Computed values

As measured, KIO3 (P1) has a static permittivity of 10 (293 K, at 100 kHz). When rhombohedral KIO3 (space group R3m) is calculated with B3LYP, the static relative permittivity is 8.2.
When bismuth telluroiodide (space group P3m1) is calculated with HSE06, the static relative permittivity is 24.3.
As measured, GaTe (C2/m) has a static permittivity of 9.7 (along c). When monoclinic gallium telluride (space group C2/m) is calculated with PBE+D3, the static relative permittivity is 13.8.
We ran RPBE on BeTe (space group F-43m) and found that its static relative permittivity is 8.6.
Measurements on NbO2 (I41/a) find a static permittivity of 17.5 (low-temperature tetragonal, along c, 298 K, IR reflectance oscillator fit). We ran B3LYP on body-centered tetragonal niobium dioxide (space group I41/a) and found that its static relative permittivity is 24.4.
Measurements on SmAlO3 (Pnma) find a static permittivity of 19. When samarium aluminate (space group Pnma) is calculated with r2SCAN+rVV10, the static relative permittivity is 18.9.
Experiment gives CsF (Fm-3m) a static permittivity of 8.08 (NaCl structure, 300 K). When rock-salt cesium fluoride is calculated with B3LYP, the static relative permittivity is 10.0.
Experimentally, SnSe (Pnma) has a static permittivity of 45 (orthorhombic, distorted NaCl). We ran r2SCAN+D3 on alpha-tin selenide and found that its static relative permittivity is 29.4.
We ran r2SCAN, with HSE06's ε∞ on bismuth iron molybdate (space group C2/c) and found that its static relative permittivity is 26.7.
In the lab, CdGeP2 (I-42d) shows a static permittivity of 12.02 (chalcopyrite). We ran LDA on cadmium germanium phosphide chalcopyrite and found that its static relative permittivity is 15.0.
When erbium orthoferrite (space group Pnma) is calculated with HSE06+D3, the static relative permittivity is 23.6.
Experiment gives InI (Cmcm) a static permittivity of 26 (orthorhombic, 298 K). We ran revPBE on indium(I) iodide (space group Cmcm) (remark: it relaxed far from the starting structure) and found that its static relative permittivity is 26.3.